compound & method & remark & std. dev. over sites of the occupied H KS level, charge -1 [eV] \\
\hline
interstitial H in a non-crystalline In-Ga-Sn mixed oxide (In:Ga:Sn = 4:1:1 by moles of metal) & r2SCAN & a learned potential made the glass; probably too shallow; leaves out levels buried in the valence band & 0.17 \\
interstitial H in amorphous In-La oxide (In:La = 5:1) & HSE06 (relaxed in HSE06) & a learned potential made the glass; probably too shallow; leaves out levels buried in the valence band & 0.29 \\
interstitial H in amorphous In-Sn oxide (In:Sn = 5:1) & DD-PBE0 & a learned potential made the glass; leaves out levels buried in the valence band & 0.22 \\